[PBE+D3(BJ)] Li₂AuAlAs₂ (R3m, no. 160), neutral Au-on-Al antisite, 24 atoms per supercell: density of states within about 0.4 eV of the Fermi level = 0.180 states/eV per atom